We ran PBE+U on monoclinic Li2MnF5 (C2/c, #15) and found that its magnetic moment is 0.00 Bohr magnetons per atom.